DFT results

AsGaInSb [P4/nmm, No. 129]
functional: LDA (VWN)
remark: doubtful
near-Fermi-level density of states (DOS, window half-width ≈ 0.4 eV): 0.386 states/eV per atom

CN5V6 [P-3m1, No. 164]
functional: GGA-PBEsol
near-Fermi-level density of states (DOS, window half-width ≈ 0.4 eV): 0.763 states/eV per atom
Hill-averaged shear modulus G_H: 189.0 GPa
Hill Young's modulus E_H: 478.1 GPa
elastic stiffness c11: 583.0 GPa
elastic stiffness c12: 198.4 GPa
elastic stiffness c13: 234.0 GPa

RhSn2 [Fm-3m, No. 225]
functional: GGA-PBEsol
remark: doubtful
near-Fermi-level density of states (DOS, window half-width ≈ 0.4 eV): 0.426 states/eV per atom

CaIn6MgSc4 [C2/m, No. 12]
functional: r²SCAN+D3(BJ)-ATM
near-Fermi-level density of states (DOS, window half-width ≈ 0.4 eV): 0.632 states/eV per atom

Cl2Cs2KO4Rb [Cm, No. 8]
functional: PBEsol+D3(BJ)
remark: doubtful: the average over energy may be far from the value at the Fermi level itself, and can even change the other way
near-Fermi-level density of states (DOS, window half-width ≈ 0.4 eV): 1.056 states/eV per atom

Co3NiPd2Pt2 [C2/m, No. 12]
functional: r²SCAN
near-Fermi-level density of states (DOS, window half-width ≈ 0.4 eV): 0.800 states/eV per atom
spin polarisation of the electronic states near the Fermi level: -63.89 %
maximum zone-centre vibrational frequency of the computational cell: 257.0 1/cm
maximum atom-resolved spin moment: 2.233 μ_B

Ba3La3AlGa2Si3 [C2], on the lattice of Ca3La3AlGa2Si3
functional: r²SCAN
near-Fermi-level density of states (DOS, window half-width ≈ 0.4 eV): 0.553 states/eV per atom

Ge2Pb3Si4Sn3 [Cm, No. 8]
functional: vdW-DF2
near-Fermi-level density of states (DOS, window half-width ≈ 0.4 eV): 0.089 states/eV per atom